DFT results

Q: What does spline MEAM (force field) give for the (001) surface of Ti (Fm-3m) (14.2 Å film)?
A: The surface energy per unit area is 1.51 J/m2.
When Ti (phase not stated) is measured, the mean surface energy is 1.69 J/m² (at the melting point).

Task: estimate the GGA-PBEsol result for a sheet of Br2CoCrS2 (remark: doubtful: it includes the strain energy of another functional's geometry).
Answer: E_mix (reference: CrSBr and CoSBr sheets of the same type) 37.37 meV/atom

Task: estimate the GGA-PBE result for monoclinic Cd4ClIP6 (C2).
Answer: bulk modulus B0 43 GPa

Task: estimate the PET-OMAD-S (machine-learned potential) result for neutral antisite gallium on the arsenic sublattice in monoclinic AsBi2Ga3 (Cm) (30-atom host supercell, chemical potentials taken from the elemental phases).
Answer: energy of formation 1.04 eV

Q: What does LDA give for cubic ordered InSb0.25As0.75 (P-43m) (remark: doubtful: it includes the strain energy of another functional's geometry)?
A: The enthalpy of mixing ΔH_mix from the F-43m end members InSb and InAs is 17.18 meV/atom.

Task: estimate the GGA-PBE result for K substituting for Ba in BaAl4 (I4/mmm) (1 in 5) (remark: doubtful: it includes the strain energy of another functional's geometry).
Answer: ΔE_sub 1.45 eV

Q: What does GGA-PBEsol give for Hf2S (P63/mmc)?
A: The V/N is 18.9 A^3/atom.

Task: estimate the LDA result for rhombohedral GeO3Ti (R-3).
Answer: V/N 13.0 A^3/atom